The reaction Hf(MeCp)2Me(OMe) → Hf(MeCp)2(OMe)* + Me* (Hf(MeCp)2Me(OMe) = methoxo(methyl)bis(methylcyclopentadienyl)hafnium) at a full inhibitor layer of acetic acid (bound by AcOH → C2H3O2* + ½ H2; 7.4 per nm²), less one molecule per cell, on bare tungsten(110) (supercell area 1.48 nm², p_gas = 10 Pa) was studied in transition-state theory on optB88-vdW//r²SCAN+rVV10 (remark: not checked against measurements; from a constrained structure, not a true saddle; the final products' energy is unknown; the inhibitors move aside, over an unknown barrier; with estimated vibrations), where its log10 of net reaction events per site per second at 150 °C, disregarding competing reactions equals -45.5, its log10 of net reaction events per site per second at 250 °C, disregarding competing reactions equals -37.8 and its log10 of net reaction events per site per second at 350 °C, disregarding competing reactions equals -32.5.
Within transition-state theory on rev-vdW-DF2//r²SCAN+rVV10, the reaction HfI4 → HfI3* + I* at a full inhibitor layer of aniline (bound by aniline → C6H6N* + ½ H2; 1.9 per nm²), less one molecule per cell, on bare ruthenium(0001) (supercell area 1.57 nm², p_gas = 10 Pa) (remark: not checked against measurements; other bonds change too; the product can fall back, so it assumes a further step that takes 1 s; with estimated vibrations) is found to have a log10 of net reaction events per site per second at 150 °C, disregarding competing reactions of 0.5, a log10 of net reaction events per site per second at 250 °C, disregarding competing reactions of 0.5 and a log10 of net reaction events per site per second at 350 °C, disregarding competing reactions of 0.5.